The reaction SiH3Cl(g) → SiH2Cl* + H* (dissociative adsorption; SiH2Cl goes to the Ge rest atom and H to the Ge adatom) at an adatom and the nearest rest atom (bare Ge and bare Ge) on clean Ge(111)-(2×2) with adatoms (in-plane supercell area 1.66 nm²) was studied in r2SCAN+rVV10 (remark: not checked against measurements), where its adsorption energy before reaction (negative if bound) equals -0.34 eV, its reaction energy (from the separated reactants to the product) equals -0.16 eV and its reaction energy (from the separated reactants to the product, at the best site found) equals -0.88 eV. Within r2SCAN+rVV10, the etch step Cl2(g) → Cl (on a further Si) + Cl (on the site's neighbour Si), with the surface's Si-Si parted, and Si-H formed (the first reaction of Cl2 near the Si-Si back bond of (*GeH)(*Si)2SiH) on (100) surface of Si0.5Ge0.5 in the 2×1 reconstruction with one H at each end of every dimer (near the site: one Si that starts bonded to Si at 2.35, Ge at 2.38, Ge at 2.40 and Ge at 2.41 Å, 1.22 nm² cell) (remark: not checked against measurements; one random arrangement of the alloy) is found to have an adsorption energy before reaction (negative if bound) of -0.30 eV and a reaction energy (from the separated reactants to the product) of -1.84 eV.